Task: estimate the r2SCAN+rVV10 result for anti-Ruddlesden–Popper Ca4As2O in I4/mmm.
Answer: mean atomic volume 22 Å^3/atom